Calculations on Ge3Se2Te (C2/c) with PBEsol yield a volume per atom of 22.9 Å3/atom.